Calculated properties

Crystal, Case, Method, Remark, Defect-induced band shift relative to the Fermi level in cation plane 1 [eV], Defect-induced band shift relative to the Fermi level in cation plane 2 [eV], Defect-induced band shift relative to the Fermi level in cation plane 3 [eV], Defect-induced band shift relative to the Fermi level in cation plane 4 [eV], Defect-induced band shift relative to the Fermi level in cation plane 5 [eV], Defect-induced band shift relative to the Fermi level in cation plane 6 [eV]
Pt(111)/Pca2_1-Hf₀.₅Zr₀.₅O₂(111)/Pt(111) junction in short circuit, "6 cation planes thick, ordered alloy, fcc Pt strained to fit the film, abrupt single-domain model, polarization counted from cubic fluorite, polarized from bottom to top, with one O vacancy just under cation plane 3 from the bottom (by its place in the cubic fluorite), on a site that is threefold in the bulk, one per 45 Å², neutral cell, planes counted from the interface that the polarization points away from", r2SCAN+rVV10, not checked against measurements; an electrode reconstructed; the defect may be spread over several sites, -0.27, -0.29, -0.36, -0.30, -0.09, -0.04
ferroelectric Pca2_1 Hf₀.₅Zr₀.₅O₂(001) film sandwiched between V-terminated VN(111) electrodes under short-circuit conditions, "8 cation planes thick, ordered alloy, rock-salt VN strained to fit the film, abrupt single-domain model, polarization counted from cubic fluorite, polarized from bottom to top, with one O moved from the film's outermost layer into the electrode at the bottom interface, one per 79 Å², neutral cell, planes counted from the interface that the polarization points away from", r2SCAN+rVV10, not checked against measurements; an electrode reconstructed; the defect may be spread over several sites, 0.14, 0.15, 0.12, 0.10, 0.07, 0.04